Calculated properties

Formula	Symmetry	Case	Functional	Share of the positron within 2 Å of the missing Ni [%]
orthorhombic Mn$_{2}$Ni	#71	vacancy: Ni	two-component LDA	75
cubic TmNiSb	#216	vacancy: Ni	two-component LDA	29